Simulation summary

formula; symmetry; case; functional; remark; result
Sc3AuIn2Al3; P-62m; -; r2SCAN meta-GGA; -; DOS within ~0.2 eV of E_F 0.410 states/eV per atom
Zn3SeTe2; P6_3mc; -; Stillinger-Weber (force field); -; "Hill-averaged shear modulus G_H 28.31 GPa; Young's modulus E in the Hill approximation 74.77 GPa; c11 113.5 GPa; c12 55.27 GPa; c13 45.34 GPa; c33 107.4 GPa"
LaSc3S4; Pm-3m; -1.5% equibiaxial strain in (001); HSE12; -; volume per atom 19.3 Å^3/atom
Sn3As4; P-43m; -; PET-OMat-S (machine-learned potential); -; volume per atom 29.1 Å^3/atom
HfAu4Si; Cmmm; using the HfAu4Ga cell parameters; HSE03; -; theoretical energy gap 0.00 eV
Fe2Pt2Ga; C2/m; -; r2SCAN meta-GGA; -; volume per atom 14.0 Å^3/atom
SrCP2; R-3m; -; DFT (PBEsol); -; formation energy per atom -0.01 eV/atom
Li2TlAlSe4; I-4; -2% equibiaxial strain in (001); DFT (PBEsol); -; "lowest ω_opt(Γ) (< 0 if imaginary) 51.87 cm⁻¹; mean electronic dielectric constant ε_∞ 6.774; direction-averaged n(0) 2.603"
NbTiZnIn; P4mm; -; DFT-LDA; -; "DOS within ~0.2 eV of E_F 0.642 states/eV per atom; mean magnitude of the group velocity on the Fermi surface 3.426 10⁵ m/s"
TiAuZnGa; Pmmm; -; HSE06 hybrid DFT; -; lowest ω_opt(Γ) (< 0 if imaginary) 91.85 cm⁻¹
BeZnTe2; P-4m2; +1.6% uniaxial strain along [110]; HSE06 hybrid DFT; -; theoretical energy gap 2.56 eV
FrK4Br5; Immm; +2.4% [010] uniaxial strain; r2SCAN meta-GGA; -; volume per atom 40.3 Å^3/atom
Sr4SiGeO8; F222; +1.5% shear strain between [100] and [001]; DFT (PBEsol); -; lowest ω_opt(Γ) (< 0 if imaginary) 69.75 cm⁻¹
Sn2Si8GeC; Cm; -; SCAN; -; theoretical energy gap 0.00 eV
Be2Zn2STe3; Pmm2; -; EV93; -; m_h* (harmonic average over directions) 0.338 m_0
Be3HgTe4; P-43m; -; HSE06 hybrid DFT; -; "ρ 6.050 g cm⁻³; mean nearest-neighbour distance 2.516 angstrom; unit-cell parameter a 5.873 angstrom; average distance from the Hg site to its 4 nearest neighbors 2.740 angstrom"
LaInF6; Fm-3m; +2% biaxial strain in the (001) plane; WC; -; "strain energy 9.841 meV/atom; average in-plane stress (tensile positive) 3.577 GPa"
MgGa3; Pm-3m; -; DFT-LDA; -; "DOS within ~0.2 eV of E_F 0.342 states/eV per atom; mean magnitude of the group velocity on the Fermi surface 12.79 10⁵ m/s"
NaHI2; I4/mcm; -; r2SCAN meta-GGA; -; effective mass of electrons 0.29 m_0
BaRaCaSeO6; F-43m; using the BaRaCaTeO6 cell parameters; DFT (PBEsol); without LO-TO splitting; maximum zone-center phonon frequency (no LO-TO splitting) 632 cm⁻¹
Sc3ZrSb2; P-4m2; -; PET-MAD-S 1.6 (machine-learned potential); -; bulk modulus 74 GPa
LiTcCl6; C2/m; -; HSE06 hybrid DFT; doubtful: it includes the strain energy of another functional's geometry; formation energy per atom -0.82 eV/atom
Na2RbPS4; I-42m; -; r2SCAN meta-GGA; -; "ρ 2.329 g cm⁻³; mean nearest-neighbour distance 2.411 angstrom; unit-cell parameter a 7.039 angstrom; cell length c 8.365 angstrom; average distance from the Rb site to its 8 nearest neighbors 3.474 angstrom"
Hf2CS; R3m; -; HSE06 hybrid DFT; doubtful: it includes the strain energy of another functional's geometry; formation energy per atom -1.46 eV/atom